Computed values

| Formula | System | Method | Remark | Log10 of the zero-point-corrected reverse rate per second (at 125 °C) | Log10 of the zero-point-corrected reverse rate per second (at 400 °C) |
|---|---|---|---|---|---|
| regular Si-N bond near the nitridated SiO2/4H-SiC interface on either polar face of 4H-SiC | 0.3 Å into the amorphous SiO2 from interface 1, the Si face, (0001), of 4H-SiC against nitrided SiO2, total charge 0, reaction: among the atoms of Si-N + HCl, a step that breaks Si-C and Cl-H and forms Si-Cl, Si-C and N-H | RPBE + transition-state theory with a kT/h prefactor | one path at one site in one model; a more direct path may be much lower; more than one step, with one saddle converged; not checked against measurements | -9.8 | -0.3 |
| near-interface O vacancy in GeO2/Ge(001) | 1.9 Å into the amorphous GeO2 from interface 1, total charge 0, reaction: Ge-Ge + HF → Ge-F + H-Ge | HSE06 + transition-state theory with a kT/h prefactor | one path at one site in one model; the products have a lower arrangement; not checked against measurements | -3.3 | 3.6 |
| SiO2 layer on Si(110) | Si dangling bond (backed by three Si, a centre of the Pb family) near the interface, 0.9 Å into the Si from interface 1, total charge 0, reaction: Si• + H2S → Si-SH + H | LC-ωPBE + transition-state theory with a kT/h prefactor | one path at one site in one model; the bonds that change differ from those named; the released atom ends up bonded, not free; the products have a lower arrangement; not checked against measurements | 2.9 | 7.2 |
| Ge2O≡Si• center near the interface of HfO2/SiO2 with Si0.75Ge0.25(001) coherently strained to Si | 0.4 Å into the Si0.75Ge0.25 from interface 4, the lower (001) face of Si0.75Ge0.25 against SiO2, total charge 0, reaction: Si-H + H2S → Si-SH + H2 | HSE06 + transition-state theory with a kT/h prefactor | one path at one site in one model; more than one step, with one saddle converged; the products have a lower arrangement; not checked against measurements | -1.0 | 4.9 |
| O vacancy in the interfacial region between an amorphous Al2O3 film and the ZnO(11-20) substrate | 3.8 Å into the ZnO from interface 1, total charge 0, reaction: the O vacancy + H2 → 2 H on its cations | r2SCAN+rVV10 + transition-state theory with a kT/h prefactor | one path at one site in one model; not checked against measurements | -5.7 | 2.2 |
| regular Al-O bond in the near-interface region of Al2O3 on the As-terminated (001) surface of In0.5Ga0.5As | 1.0 Å into the amorphous Al2O3 from interface 1, the upper As-terminated (001) face of In0.5Ga0.5As against Al2O3, total charge 0, reaction: Al-O + NH3 → Al-NH2 + H-O | r2SCAN + transition-state theory with a kT/h prefactor | one path at one site in one model; the bonds that change differ from those named; an end point may not be fully relaxed; the products have a lower arrangement; not checked against measurements | 8.9 | 10.8 |
| a Ge dangling bond (backed by two Si and one Ge) near the interface of SiO2 on relaxed Si0.25Ge0.75(001) | 0.9 Å into the Si0.25Ge0.75 from interface 1, total charge 0, reaction: Ge-H + H2O → Ge-OH + H2 | RPBE + transition-state theory with a kT/h prefactor | one path at one site in one model; an end point may not be fully relaxed; the products have a lower arrangement; not checked against measurements | 3.4 | 7.5 |
| O vacancy near the o-Hf0.5Zr0.5O2(100)/a-SiO2 interface | 1.8 Å into the orthorhombic Hf0.5Zr0.5O2 from interface 1, total charge +2, reaction: H in the O vacancy + H on a nearby anion → the vacancy + H2 | HSE06 + transition-state theory with a kT/h prefactor | one path at one site in one model; the vacancy has moved by the end; may include a change elsewhere in the stack; not checked against measurements | -28.0 | -11.1 |